Simulation summary

Formula; Symmetry; Method; Result
Sr2H2IBr; P4/nmm; DD-r2SCANH with spin-orbit coupling; excess of the least direct gap over the band gap by DD-r2SCANH 0.00 eV
ordered Mg0.5Hg1.5F3; R32; HSE06; "theoretical least direct gap 4.32 eV; theoretical band gap with spin-orbit coupling 4.01 eV"